First-principles data

Task: estimate the LDA result for a (100) film of WMoGe2Si2 (about 8 Å thick (on the ordered crystal's own axes), with V for the outermost Ge).
Answer: average DOS within approximately ±0.2 eV of the Fermi level 0.811 states/eV per atom, near-E_F spin polarization 18.09 % and largest local magnetic moment (spin contribution) 0.882 Bohr magnetons

Q: What does PBEsol give for Ni2CuAl (space group Pmm2)?
A: The average DOS within approximately ±0.2 eV of the Fermi level is 0.544 states/eV per atom, the ⟨v_F⟩ is 3.940 10⁵ m/s, the Voigt–Reuss–Hill shear modulus is 71.25 GPa, the isotropic Young's modulus in the Voigt–Reuss–Hill (VRH) scheme is 188.4 GPa, the Poisson's ratio (Voigt–Reuss–Hill average) is 0.322 and the longitudinal acoustic velocity (polycrystalline average) is 5.978 km s⁻¹.

Task: estimate the PBEsol result for monoclinic HfCoNiSi2 (space group C2/m, no. 12).
Answer: average DOS within approximately ±0.2 eV of the Fermi level 0.712 states/eV per atom

Q: What does PBE give for a trigonal HfTi2N3(10-10) slab (space group P-3m1, no. 164) (film thickness 8.0 Å)?
A: The average DOS within approximately ±0.2 eV of the Fermi level is 0.518 states/eV per atom.

Q: What does PBEsol give for a (111) film of Au (about 7 Å thick, with Fe for the outermost Au)?
A: The average DOS within approximately ±0.2 eV of the Fermi level is 1.518 states/eV per atom, the near-E_F spin polarization is -78.05 % and the largest local magnetic moment (spin contribution) is 3.034 Bohr magnetons.

Q: What does PBE give for a cubic RuFe(110) slab (space group Pm-3m, no. 221) (film thickness 10.5 Å)?
A: The average DOS within approximately ±0.2 eV of the Fermi level is 1.436 states/eV per atom, the near-E_F spin polarization is 0.26 % and the largest local magnetic moment (spin contribution) is 2.833 Bohr magnetons.

Q: What does PBE give for an orthorhombic Pt2GeSi(100) slab (space group Pmn2_1, no. 31) (film thickness 7.3 Å)?
A: The average DOS within approximately ±0.2 eV of the Fermi level is 0.440 states/eV per atom.

Task: estimate the PBE result for alpha-Sr2VO4.
Answer: average DOS within approximately ±0.2 eV of the Fermi level 0.318 states/eV per atom, near-E_F spin polarization 82.69 % and largest local magnetic moment (spin contribution) 0.605 Bohr magnetons